Calculations on NbTi5C6 in P-3m1 with LDA yield a computed band gap of 0.00 eV.

Calculations on ordered In0.5GaAl0.5O3 in #148 with GGA-PBEsol yield a hole mass (harmonic mean over directions) of 1.883 m_e, a shear modulus (Hill average) of 92.22 GPa, a Young's modulus (Hill average) of 235.7 GPa, an elastic constant C11 of 376.4 GPa and an elastic constant C12 of 149.8 GPa.